Relaxed structures from a DFT study of interstitial C near the interface of Al2O3 on 4H-SiC(0001)

They can include metastable forms and reference structures, such as a clean host or a free molecule. Learned potentials proposed many of the starting structures, and made any amorphous part.

A periodic cell (Al50C76H4O81Si75, charge -1, net moment 1 μB), relaxed in r2SCAN:
286
Lattice="11.0974 0 0 -0.4268 11.0892 0 0.2194 0.2714 24.2736" pbc="T T T"
C 8.152 0.932 0.131
C 6.515 6.805 0.072
C 10.335 3.195 0.245
C 7.32 3.879 0.174
C 0.389 8.331 0.174
C 8.633 9.056 0.23
C 5.56 9.79 0.214
C 0.073 0.212 0.282
C 5.145 1.634 0.292
C 2.568 10.591 0.339
C 2.173 2.435 0.443
C 1.309 5.373 0.351
C 9.447 6.102 0.404
Si 5.574 3.418 0.689
Si 6.846 8.513 0.719
Si 6.455 0.4 0.821
Si 8.593 2.664 0.783
Si 7.685 5.599 0.828
Si 1.722 7.165 0.769
Si 3.884 9.298 0.848
Si 8.987 10.81 0.81
Si 0.439 1.957 0.938
Si 2.681 4.206 0.911
Si 9.873 7.829 0.945
Si 0.856 10.001 0.894
Si 3.472 1.189 0.994
Si 10.708 4.88 1.03
C 4.372 6.219 1.612
C 6.449 0.426 2.73
C 8.581 2.646 2.72
C 5.57 3.411 2.683
C 1.737 7.085 2.738
C 6.887 8.553 2.685
C 9.015 10.791 2.725
C 3.463 1.167 2.837
C 0.464 1.908 2.809
C 2.616 4.132 2.809
C 7.707 5.599 2.753
C 9.855 7.828 2.813
C 3.882 9.283 2.759
C 0.897 10.028 2.782
C 10.71 4.863 2.866
C 4.698 6.349 2.917
Si 6.864 2.161 3.338
Si 7.305 10.282 3.349
Si 1.743 0.664 3.418
Si 9.841 1.419 3.394
Si 3.9 2.908 3.42
Si 0.904 3.625 3.441
Si 8.984 4.36 3.408
Si 6.057 5.066 3.415
Si 0.043 6.606 3.429
Si 8.138 7.323 3.385
Si 5.206 8.127 3.408
Si 2.175 8.789 3.404
Si 10.278 9.554 3.401
Si 4.325 11.011 3.398
Si 2.948 5.844 3.469
C 1.747 0.662 5.301
C 9.847 1.411 5.292
C 6.859 2.149 5.262
C 3.888 2.893 5.315
C 0.902 3.621 5.325
C 8.995 4.36 5.305
C 6.009 5.097 5.298
C 2.999 5.84 5.349
C 0.041 6.588 5.316
C 8.139 7.318 5.287
C 5.165 8.059 5.294
C 2.175 8.788 5.302
C 10.278 9.548 5.29
C 7.296 10.27 5.26
C 4.311 11.008 5.29
Si 6.445 0.414 5.898
Si 3.458 1.157 5.918
Si 0.466 1.892 5.922
Si 8.56 2.636 5.918
Si 5.593 3.373 5.936
Si 10.713 4.857 5.935
Si 7.723 5.595 5.929
Si 4.727 6.327 5.935
Si 9.848 7.818 5.914
Si 6.872 8.551 5.92
Si 3.882 9.288 5.924
Si 0.892 10.024 5.914
Si 8.995 10.772 5.907
Si 2.601 4.112 5.965
Si 1.736 7.073 5.961
C 6.44 0.405 7.789
C 3.459 1.153 7.802
C 0.476 1.887 7.802
C 8.562 2.628 7.809
C 5.601 3.374 7.825
C 10.721 4.848 7.822
C 7.729 5.589 7.812
C 4.739 6.316 7.824
C 1.747 7.059 7.84
C 9.852 7.811 7.791
C 6.865 8.542 7.804
C 3.886 9.278 7.808
C 0.896 10.016 7.79
C 8.995 10.764 7.789
C 2.611 4.106 7.853
Si 11.137 0.157 8.409
Si 8.135 0.893 8.432
Si 5.171 1.643 8.435
Si 10.281 3.112 8.418
Si 9.438 6.089 8.446
Si 0.459 8.294 8.435
Si 8.571 9.037 8.432
Si 2.602 10.513 8.423
Si 2.183 2.379 8.457
Si 7.301 3.877 8.475
Si 4.322 4.589 8.493
Si 1.331 5.332 8.497
Si 6.45 6.813 8.459
Si 3.462 7.553 8.455
Si 5.593 9.771 8.454
C 11.137 0.146 10.286
C 8.121 0.877 10.332
C 5.17 1.637 10.305
C 10.28 3.094 10.285
C 9.46 6.095 10.32
C 6.46 6.799 10.337
C 3.464 7.545 10.336
C 0.464 8.294 10.308
C 8.569 9.035 10.306
C 2.601 10.509 10.305
C 2.191 2.372 10.367
C 7.317 3.88 10.396
C 4.331 4.569 10.412
C 1.342 5.318 10.426
C 5.589 9.758 10.361
Si 3.478 1.128 10.926
Si 0.461 1.867 10.893
Si 8.581 2.598 10.875
Si 9.861 7.822 10.941
Si 3.877 9.268 10.93
Si 0.891 10.016 10.898
Si 9 10.747 10.899
Si 6.403 0.392 10.985
Si 5.621 3.325 11.031
Si 2.629 4.076 11.037
Si 10.694 4.819 10.954
Si 7.777 5.633 11.03
Si 4.759 6.323 10.977
Si 1.748 7.082 10.973
Si 6.873 8.516 10.995
H 0.44 1.82 12.372
O 8.551 2.49 12.545
O 10.572 4.65 12.53
H 4.744 6.338 12.462
O 9.118 10.792 12.542
O 6.228 0.462 12.627
O 3.57 1.093 12.582
O 1.785 7.25 12.582
O 9.767 7.976 12.591
O 6.929 8.388 12.592
O 3.751 9.369 12.577
O 0.878 9.93 12.552
O 5.678 3.13 12.671
O 2.751 3.937 12.728
O 7.97 5.806 12.651
Al 8.106 7.469 13.54
Al 2.046 8.762 13.465
Al 7.004 2.336 13.619
Al 4.323 10.907 13.603
Al 9.388 4.061 13.673
Al 10.152 9.492 13.666
Al 9.584 1.042 13.802
Al 3.565 2.433 13.849
Al 2.693 5.039 14.202
O 10.293 2.604 14.296
O 7.739 3.75 14.544
O 10.467 11.139 14.505
O 7.948 1.005 14.565
O 8.725 8.914 14.599
O 2.788 10.121 14.598
O 4.771 1.408 14.736
O 2.044 1.628 14.718
O 3.09 6.637 14.739
O 0.557 8.912 14.688
Al 1.106 10.92 14.878
O 3.859 3.886 14.966
O 1.233 4.37 15.035
O 9.745 5.254 14.982
O 5.312 10.132 15.046
Al 0.693 2.665 15.173
O 7.638 6.824 15.22
Al 7.941 5.117 15.667
Al 6.693 11.068 15.707
Al 0.103 5.425 15.926
Al 3.962 9.396 16.012
Al 8.225 8.348 16.207
O 0.969 6.82 16.441
Al 2.897 6.958 16.436
Al 4.697 1.202 16.502
Al 0.483 8.554 16.493
Al 4.418 4.13 16.625
O 2.381 8.686 16.71
O 0.817 10.604 16.654
O 6.428 1.265 16.821
O 0.114 2.223 16.808
O 6.21 4.248 16.784
O 4.604 7.804 16.814
O 7.433 9.94 16.854
O 9.825 8.502 17.069
O 3.684 10.776 17.116
O 8.858 4.938 17.232
O 3.238 5.346 17.294
O 4.126 2.559 17.495
Al 6.905 2.808 17.643
O 0.269 4.671 17.58
Al 0.59 0.791 17.726
Al 10.052 3.463 17.738
O 7.393 7.362 17.707
O 8.607 2.438 17.886
Al 2.146 10.129 17.935
Al 5.704 7.615 18.177
Al 8.696 6.321 18.315
Al 1.838 4.983 18.372
O 2.191 0.762 18.599
Al 7.181 10.147 18.612
O 0.696 9 18.668
O 9.936 11.168 18.652
Al 10.009 8.999 18.901
O 5.687 9.263 18.95
O 2.207 3.385 19.122
Al 3.446 1.973 19.19
Al 9.26 1.351 19.315
O 10.491 2.703 19.349
O 9.909 7.136 19.281
O 3.009 9.275 19.266
O 7.576 0.675 19.354
O 6.262 3.225 19.355
O 1.709 6.331 19.503
O 5.394 6.327 19.502
O 8.326 9.259 19.546
O 4.901 0.815 19.608
O 8.266 5.337 19.697
Al 4.397 10.131 19.805
Al 6.607 4.914 19.951
Al 1.721 8.218 19.976
Al 0.903 2.854 20.177
Al 6.385 1.63 20.372
Al 9.613 6.207 20.826
O 1.146 1.275 20.946
Al 4.277 6.449 20.945
O 10.24 9.542 20.977
O 9.441 0.933 21.229
O 3.577 2.252 21.193
O 0.736 4.228 21.21
O 3.366 4.997 21.256
O 2.828 7.424 21.301
Al 8.519 9.014 21.345
Al 1.651 5.871 21.351
O 4.344 9.675 21.503
Al 10.549 11.23 21.503
O 7.493 2.727 21.602
O 0.1 6.956 21.569
O 8.504 7.258 21.635
O 1.441 9.308 21.561
O 6.63 5.269 21.681
O 6.635 0.515 21.835
O 6.868 8.95 21.92
O 9.443 4.792 22.034
Al 2.389 1.163 22.25
O 5.097 7.044 22.337
Al 8.145 1.285 22.417
Al 3.671 3.693 22.371
Al 6.886 7.13 22.358
Al 0.017 8.595 22.435
Al 2.977 8.975 22.422
Al 7.796 4.225 22.48
Al 5.715 10.08 22.523
Al 10.97 4.275 22.762
O 0.595 0.517 23.104
O 9.307 9.357 23.077
O 2.833 10.899 23.113
O 2.428 2.67 23.234
O 1.32 5.353 23.191
H 5.31 1.803 23.471
H 9.703 6.404 23.587
C 4.44 4.695 24.068
Si 4.856 6.638 24.064
C 3.508 8.045 24.23

A periodic cell (Al50C76H4O81Si75, charge -3, net moment 1 μB), relaxed in r2SCAN:
286
Lattice="11.0974 0 0 -0.4268 11.0892 0 0.2194 0.2714 24.2736" pbc="T T T"
C 8.169 0.942 0.137
C 6.532 6.821 0.08
C 7.345 3.885 0.181
C 0.4 8.349 0.177
C 8.654 9.074 0.234
C 5.574 9.799 0.218
C 0.095 0.245 0.303
C 5.167 1.631 0.294
C 10.358 3.208 0.257
C 2.579 10.618 0.339
C 1.343 5.396 0.355
C 9.466 6.109 0.419
C 2.226 2.515 0.481
Si 5.577 3.432 0.652
Si 6.858 8.517 0.724
Si 6.464 0.404 0.827
Si 8.615 2.677 0.79
Si 7.692 5.61 0.839
Si 1.763 7.181 0.762
Si 3.883 9.299 0.828
Si 9.007 10.826 0.818
Si 9.89 7.837 0.949
Si 0.871 10.016 0.896
Si 3.481 1.224 0.996
Si 0.494 2 0.953
Si 2.857 4.399 0.994
Si 10.75 4.894 1.041
C 4.129 5.921 1.564
C 6.454 0.419 2.736
C 8.582 2.642 2.727
C 5.563 3.396 2.677
C 1.734 7.084 2.741
C 6.882 8.546 2.687
C 3.877 9.276 2.743
C 9.011 10.785 2.733
C 3.466 1.157 2.846
C 0.458 1.9 2.825
C 7.704 5.588 2.762
C 9.855 7.824 2.82
C 0.897 10.028 2.788
C 2.581 4.088 2.887
C 10.714 4.858 2.879
C 4.688 6.294 2.889
Si 6.854 2.162 3.329
Si 5.167 8.038 3.348
Si 7.298 10.264 3.344
Si 1.747 0.662 3.416
Si 9.84 1.413 3.393
Si 3.889 2.904 3.426
Si 8.982 4.362 3.403
Si 6.005 5.08 3.395
Si 2.992 5.829 3.426
Si 0.054 6.603 3.426
Si 8.13 7.313 3.375
Si 2.178 8.776 3.392
Si 10.28 9.549 3.399
Si 4.324 10.994 3.384
Si 0.903 3.611 3.464
C 1.746 0.655 5.309
C 9.844 1.399 5.3
C 6.858 2.138 5.265
C 3.893 2.88 5.333
C 8.994 4.351 5.311
C 6.014 5.08 5.309
C 0.038 6.579 5.324
C 8.138 7.307 5.289
C 5.163 8.038 5.276
C 2.175 8.779 5.303
C 10.278 9.54 5.295
C 7.294 10.258 5.263
C 4.311 10.994 5.29
C 0.885 3.608 5.353
C 2.989 5.83 5.355
Si 6.443 0.404 5.888
Si 3.461 1.148 5.914
Si 0.462 1.883 5.925
Si 8.557 2.628 5.912
Si 5.596 3.368 5.933
Si 10.707 4.849 5.937
Si 7.713 5.582 5.922
Si 4.718 6.31 5.913
Si 9.844 7.807 5.908
Si 6.859 8.534 5.903
Si 3.888 9.267 5.906
Si 0.895 10.014 5.908
Si 8.99 10.761 5.902
Si 2.598 4.109 5.955
Si 1.741 7.057 5.952
C 6.437 0.395 7.791
C 3.457 1.141 7.808
C 0.472 1.875 7.813
C 8.56 2.62 7.814
C 5.601 3.364 7.835
C 10.717 4.842 7.834
C 7.729 5.581 7.819
C 4.737 6.306 7.826
C 1.743 7.052 7.846
C 9.849 7.803 7.795
C 6.861 8.531 7.803
C 3.885 9.267 7.806
C 0.894 10.006 7.793
C 8.992 10.754 7.793
C 2.609 4.095 7.861
Si 11.135 0.146 8.407
Si 8.132 0.885 8.427
Si 5.169 1.634 8.433
Si 10.279 3.104 8.417
Si 9.435 6.082 8.446
Si 3.461 7.542 8.449
Si 0.457 8.285 8.432
Si 8.566 9.026 8.426
Si 5.59 9.76 8.446
Si 2.602 10.502 8.418
Si 2.182 2.37 8.455
Si 7.299 3.87 8.473
Si 4.32 4.581 8.488
Si 1.331 5.325 8.494
Si 6.446 6.802 8.454
C 11.133 0.138 10.289
C 8.118 0.87 10.335
C 5.167 1.628 10.309
C 10.277 3.087 10.29
C 9.458 6.089 10.326
C 6.458 6.791 10.341
C 3.462 7.538 10.339
C 0.461 8.287 10.312
C 8.565 9.027 10.309
C 2.599 10.501 10.308
C 2.188 2.363 10.375
C 7.315 3.873 10.403
C 4.329 4.561 10.417
C 1.341 5.313 10.434
C 5.587 9.75 10.365
Si 3.475 1.12 10.926
Si 0.458 1.858 10.892
Si 8.578 2.591 10.873
Si 9.859 7.817 10.942
Si 3.875 9.26 10.93
Si 0.888 10.009 10.895
Si 8.996 10.739 10.898
Si 6.4 0.384 10.985
Si 5.618 3.318 11.03
Si 2.627 4.069 11.037
Si 10.694 4.814 10.954
Si 7.776 5.627 11.031
Si 4.756 6.315 10.975
Si 1.746 7.077 10.976
Si 6.87 8.508 10.994
H 0.43 1.809 12.373
O 8.549 2.481 12.548
O 10.572 4.646 12.533
H 4.741 6.331 12.462
O 9.112 10.789 12.543
O 6.224 0.457 12.631
O 3.569 1.089 12.586
O 1.782 7.253 12.589
O 9.765 7.975 12.595
O 6.928 8.381 12.594
O 3.747 9.367 12.58
O 0.871 9.93 12.552
O 5.673 3.125 12.676
O 2.751 3.932 12.735
O 7.973 5.798 12.656
Al 8.107 7.467 13.542
Al 2.041 8.771 13.464
Al 7.002 2.336 13.619
Al 4.317 10.908 13.604
Al 9.38 4.072 13.672
Al 10.148 9.495 13.667
Al 9.578 1.05 13.794
Al 3.563 2.435 13.849
Al 2.691 5.037 14.207
O 10.285 2.612 14.299
O 7.735 3.753 14.543
O 10.461 11.147 14.502
O 7.944 1.007 14.566
O 8.723 8.913 14.603
O 2.784 10.127 14.597
O 4.763 1.409 14.743
O 2.037 1.634 14.716
O 3.096 6.631 14.747
O 0.553 8.924 14.695
Al 1.099 10.924 14.882
O 3.855 3.885 14.973
O 1.226 4.377 15.034
O 9.74 5.264 14.978
O 5.31 10.132 15.046
Al 0.686 2.671 15.174
O 7.63 6.826 15.22
Al 7.931 5.119 15.673
Al 6.685 11.075 15.712
Al 0.095 5.433 15.928
Al 3.961 9.4 16.019
Al 8.222 8.354 16.215
O 0.964 6.83 16.43
Al 2.893 6.962 16.442
Al 4.69 1.216 16.513
Al 0.48 8.565 16.511
Al 4.412 4.135 16.635
O 2.381 8.693 16.706
O 0.817 10.62 16.655
O 6.423 1.276 16.82
O 0.114 2.233 16.808
O 6.209 4.251 16.776
O 4.604 7.808 16.82
O 7.429 9.95 16.854
O 9.821 8.512 17.072
O 3.679 10.786 17.109
O 8.857 4.955 17.227
O 3.228 5.35 17.296
O 4.122 2.57 17.505
O 0.263 4.682 17.577
Al 0.591 0.806 17.735
Al 6.902 2.815 17.657
Al 10.049 3.474 17.748
O 7.391 7.37 17.705
O 8.605 2.45 17.882
Al 2.144 10.14 17.941
Al 5.702 7.619 18.193
Al 8.698 6.334 18.323
Al 1.828 4.992 18.387
O 2.191 0.767 18.602
Al 7.18 10.158 18.617
O 9.929 11.18 18.639
O 0.7 9.005 18.651
Al 10.014 9.014 18.923
O 5.682 9.277 18.943
O 2.181 3.385 19.107
Al 3.434 1.982 19.227
O 7.574 0.69 19.347
Al 9.261 1.356 19.331
O 10.488 2.71 19.35
O 9.911 7.149 19.282
O 3.011 9.292 19.261
O 6.266 3.239 19.355
O 5.401 6.326 19.494
O 1.685 6.35 19.489
O 8.325 9.269 19.541
O 4.909 0.832 19.6
O 8.281 5.334 19.689
Al 4.397 10.148 19.814
Al 6.619 4.928 19.967
Al 1.726 8.225 19.984
Al 0.896 2.867 20.197
Al 6.391 1.647 20.386
Al 9.623 6.221 20.842
O 1.123 1.284 20.951
Al 4.301 6.452 20.978
O 10.248 9.557 20.954
O 9.432 0.928 21.228
O 3.529 2.259 21.161
O 0.727 4.251 21.206
O 3.355 5.003 21.212
O 2.839 7.434 21.276
Al 1.665 5.885 21.361
Al 8.532 9.033 21.351
O 4.346 9.71 21.501
Al 10.543 11.234 21.532
O 7.517 2.745 21.591
O 0.107 6.977 21.564
O 8.503 7.279 21.622
O 1.445 9.314 21.553
O 6.654 5.294 21.679
O 6.631 0.54 21.838
O 6.89 8.998 21.917
O 9.454 4.81 22.041
Al 2.36 1.202 22.284
O 5.125 7.109 22.318
Al 8.144 1.302 22.432
Al 3.681 3.71 22.361
Al 6.891 7.163 22.383
Al 2.987 8.989 22.427
Al 7.801 4.245 22.497
Al 0.035 8.603 22.456
Al 5.716 10.096 22.535
Al 10.988 4.3 22.784
O 0.592 0.55 23.116
O 9.334 9.376 23.069
O 2.82 10.937 23.106
O 2.435 2.713 23.247
O 1.334 5.375 23.188
H 5.31 1.786 23.479
H 9.721 6.411 23.602
C 4.52 4.665 23.92
Si 4.873 6.637 24.142
C 3.514 8.084 24.174

A periodic cell (Al50C76H4O81Si75), relaxed in r2SCAN:
286
Lattice="11.0974 0 0 -0.4268 11.0892 0 0.2194 0.2714 24.2736" pbc="T T T"
C 8.125 0.934 0.141
C 10.308 3.186 0.25
C 7.296 3.911 0.2
C 0.312 8.351 0.155
C 8.591 9.068 0.241
C 5.533 9.769 0.234
C 0.034 0.198 0.278
C 5.121 1.646 0.279
C 1.271 5.362 0.349
C 2.542 10.575 0.322
C 2.111 2.378 0.428
C 9.452 6.103 0.405
C 6.497 6.796 0.425
Si 5.541 3.431 0.714
Si 6.43 0.406 0.828
Si 8.572 2.662 0.798
Si 1.605 7.182 0.766
Si 6.868 8.601 0.846
Si 3.845 9.275 0.846
Si 8.962 10.821 0.833
Si 0.395 1.932 0.948
Si 2.576 4.12 0.914
Si 0.825 10.004 0.891
Si 3.45 1.173 0.983
Si 10.689 4.862 1.036
Si 7.778 5.56 0.954
Si 9.835 7.841 0.952
C 5.239 6.487 1.128
C 4.891 6.384 2.576
C 6.455 0.435 2.731
C 8.592 2.65 2.728
C 5.583 3.422 2.677
C 1.754 7.096 2.691
C 6.93 8.599 2.742
C 3.889 9.277 2.742
C 9.028 10.808 2.737
C 3.471 1.168 2.822
C 0.475 1.918 2.812
C 2.643 4.138 2.772
C 7.782 5.587 2.816
C 9.877 7.834 2.813
C 0.903 10.035 2.772
C 10.734 4.862 2.865
Si 6.875 2.171 3.345
Si 3.078 5.888 3.292
Si 1.754 0.67 3.417
Si 9.858 1.429 3.41
Si 3.921 2.91 3.405
Si 0.931 3.639 3.441
Si 9.029 4.347 3.449
Si 6.087 5.098 3.386
Si 0.072 6.602 3.425
Si 8.178 7.335 3.418
Si 5.234 8.113 3.373
Si 2.187 8.798 3.388
Si 10.293 9.564 3.409
Si 7.327 10.317 3.385
Si 4.334 11.012 3.393
C 3.08 5.866 5.224
C 1.768 0.669 5.294
C 9.871 1.421 5.298
C 6.881 2.158 5.26
C 3.915 2.896 5.292
C 0.937 3.634 5.315
C 9.031 4.359 5.325
C 6.038 5.109 5.272
C 0.075 6.592 5.304
C 8.171 7.327 5.299
C 5.193 8.059 5.26
C 2.196 8.799 5.279
C 10.299 9.555 5.29
C 7.319 10.29 5.276
C 4.332 11.013 5.279
Si 6.463 0.426 5.905
Si 3.48 1.164 5.91
Si 0.494 1.904 5.923
Si 8.584 2.64 5.932
Si 5.617 3.386 5.924
Si 2.646 4.138 5.917
Si 10.747 4.864 5.941
Si 7.749 5.599 5.93
Si 4.766 6.338 5.91
Si 1.786 7.074 5.913
Si 9.882 7.824 5.919
Si 6.896 8.561 5.917
Si 3.906 9.29 5.907
Si 0.915 10.031 5.91
Si 9.02 10.783 5.919
C 6.459 0.414 7.789
C 3.482 1.162 7.789
C 0.5 1.896 7.796
C 8.583 2.632 7.814
C 5.624 3.384 7.812
C 2.641 4.126 7.815
C 10.748 4.855 7.821
C 7.752 5.594 7.808
C 4.764 6.324 7.801
C 1.782 7.058 7.803
C 9.879 7.814 7.788
C 6.886 8.55 7.797
C 3.91 9.284 7.79
C 0.92 10.022 7.781
C 9.02 10.772 7.793
Si 11.163 0.164 8.41
Si 8.155 0.899 8.437
Si 5.192 1.653 8.431
Si 2.209 2.395 8.438
Si 10.304 3.119 8.42
Si 9.462 6.094 8.445
Si 3.488 7.558 8.439
Si 0.49 8.295 8.42
Si 8.595 9.042 8.429
Si 5.613 9.778 8.45
Si 2.626 10.52 8.414
Si 7.321 3.884 8.474
Si 4.346 4.601 8.478
Si 1.359 5.34 8.482
Si 6.472 6.819 8.451
C 11.158 0.152 10.284
C 8.138 0.882 10.333
C 5.188 1.645 10.299
C 2.213 2.383 10.349
C 10.298 3.099 10.286
C 9.479 6.099 10.317
C 6.479 6.804 10.329
C 3.483 7.551 10.32
C 0.488 8.296 10.295
C 8.588 9.04 10.302
C 2.621 10.516 10.295
C 7.334 3.886 10.392
C 4.349 4.577 10.398
C 1.362 5.324 10.413
C 5.607 9.763 10.356
Si 3.495 1.136 10.917
Si 0.486 1.875 10.887
Si 8.597 2.603 10.875
Si 9.881 7.826 10.936
Si 3.894 9.273 10.925
Si 0.913 10.019 10.893
Si 9.018 10.752 10.897
Si 6.419 0.397 10.983
Si 5.637 3.333 11.025
Si 2.648 4.084 11.026
Si 10.714 4.825 10.955
Si 7.795 5.638 11.027
Si 4.777 6.329 10.966
Si 1.769 7.085 10.962
Si 6.892 8.521 10.99
H 0.476 1.83 12.367
O 8.556 2.498 12.546
O 10.583 4.659 12.532
H 4.758 6.345 12.451
O 0.893 9.928 12.547
O 9.127 10.795 12.54
O 6.235 0.466 12.625
O 3.575 1.098 12.573
O 1.803 7.247 12.572
O 9.779 7.981 12.586
O 6.944 8.389 12.586
O 3.761 9.374 12.572
O 5.687 3.137 12.665
O 2.76 3.943 12.719
O 7.986 5.804 12.65
Al 8.113 7.468 13.539
Al 2.052 8.757 13.462
Al 7.006 2.34 13.618
Al 4.329 10.909 13.598
Al 9.387 4.066 13.667
Al 10.153 9.493 13.663
Al 9.583 1.044 13.803
Al 3.563 2.436 13.843
Al 2.692 5.043 14.193
O 10.295 2.607 14.29
O 10.467 11.139 14.505
O 7.949 1.006 14.57
O 7.737 3.751 14.551
O 8.731 8.909 14.605
O 2.789 10.115 14.601
O 4.771 1.411 14.73
O 2.046 1.624 14.723
O 3.079 6.642 14.743
O 0.554 8.908 14.688
Al 1.104 10.916 14.875
O 3.853 3.889 14.964
O 1.235 4.368 15.034
O 9.74 5.247 14.996
O 5.308 10.137 15.057
Al 0.691 2.66 15.171
O 7.636 6.824 15.226
Al 7.945 5.119 15.672
Al 6.692 11.072 15.715
Al 0.106 5.424 15.919
Al 3.95 9.402 16.014
Al 8.214 8.343 16.209
Al 2.885 6.962 16.438
Al 4.689 1.202 16.491
O 0.96 6.82 16.453
Al 0.463 8.553 16.494
Al 4.404 4.13 16.624
O 2.365 8.689 16.722
O 0.795 10.595 16.656
O 6.416 1.266 16.828
O 0.094 2.214 16.805
O 6.19 4.249 16.802
O 4.588 7.807 16.827
O 7.427 9.938 16.868
O 9.803 8.481 17.096
O 3.667 10.783 17.121
O 8.836 4.943 17.258
O 3.229 5.35 17.303
O 4.115 2.554 17.495
O 0.255 4.667 17.574
Al 0.558 0.777 17.722
Al 6.885 2.811 17.65
Al 10.036 3.462 17.726
O 7.371 7.362 17.724
O 8.588 2.44 17.887
Al 2.127 10.133 17.93
Al 5.687 7.621 18.187
Al 8.673 6.326 18.337
Al 1.82 4.981 18.362
O 2.162 0.762 18.598
Al 7.164 10.142 18.624
O 0.664 8.999 18.682
O 9.906 11.149 18.666
Al 9.972 8.998 18.927
O 5.665 9.266 18.965
O 2.193 3.385 19.119
Al 3.423 1.969 19.169
Al 9.237 1.357 19.306
O 10.474 2.699 19.338
O 9.855 7.15 19.345
O 2.987 9.284 19.27
O 7.557 0.677 19.353
O 6.252 3.226 19.381
O 1.677 6.327 19.506
O 4.876 0.816 19.636
O 5.384 6.344 19.55
O 8.272 9.242 19.603
O 8.229 5.359 19.738
Al 4.376 10.131 19.813
Al 6.579 4.914 19.984
Al 1.706 8.213 19.951
Al 0.887 2.832 20.162
Al 6.37 1.614 20.38
O 1.096 1.247 20.936
Al 9.56 6.195 20.872
Al 4.261 6.452 20.961
O 10.177 9.512 21.019
O 9.415 0.964 21.227
O 3.511 2.239 21.194
O 0.736 4.199 21.214
O 3.348 5 21.262
Al 1.615 5.861 21.331
O 2.82 7.427 21.296
Al 8.448 8.951 21.396
O 1.395 9.296 21.531
O 4.326 9.644 21.513
Al 10.493 11.215 21.501
O 0.069 6.924 21.601
O 7.414 2.701 21.658
O 6.605 5.265 21.736
O 6.657 0.439 21.822
O 8.486 7.201 21.809
O 9.427 4.739 22.038
O 6.792 8.815 22.003
Al 2.331 1.135 22.234
Al 8.126 1.26 22.426
Al 3.57 3.665 22.356
Al -0.015 8.581 22.416
Al 2.915 9.001 22.402
Al 7.782 4.199 22.503
O 5.032 6.943 22.474
Al 6.835 7.05 22.525
Al 5.697 10.037 22.539
Al 10.962 4.236 22.757
O 0.552 0.497 23.102
O 9.21 9.415 23.099
O 2.794 10.883 23.096
O 2.349 2.632 23.228
O 1.316 5.322 23.191
H 5.301 1.824 23.457
H 9.687 6.38 23.59
Si 4.38 6.536 23.969
C 4.293 4.647 24.092
C 3.342 8.06 24.191
